Simulation summary

At the PBEsol on HSE06 geometries level, interstitial Pt in diamond cubic Si in Fd-3m (charge +1, spin 1/2, about C2h symmetry, nucleus: Si with 4 Si at 2.32 to 2.60 Å and 1 Pt at 2.41 Å, 2.6 Å from the atom with the most spin, mean of 4 alike) (remark: probably depends on the cell's size) shows a Voronoi spin population of the atom of 0.019 electrons. According to PBEsol on HSE06 geometries, scandium at the hafnium position (Sc_Hf) in monoclinic hafnium(IV) oxide in P2₁/c, #14 (charge 0, spin 1/2, about C1 symmetry, nucleus: Hf with 7 O at 2.03 to 2.21 Å, 2.14 Å from the atom with the most spin) (remark: a lower, rearranged state exists) has a Voronoi spin population of the atom of -0.010 electrons. At the r2SCAN on HSE06 geometries level, interstitial nitrogen (Nᵢ) in 3C-carborundum (3C polytype, charge +2, spin 1/2, about C2v symmetry, nucleus: Si with 4 C at 1.84 to 1.89 Å, 2.65 Å from the atom with the most spin, mean of 2 alike) shows a Voronoi spin population of the atom of 0.058 electrons. According to PBEsol on HSE06 geometries, Fe on Si's site in β-Si3N4 in P63/m (charge -2, spin 2, about Cs symmetry, nucleus: Fe with 4 N at 1.95 to 1.97 Å, part of the defect and with the most spin) has a Voronoi spin population of the atom of 3.347 electrons.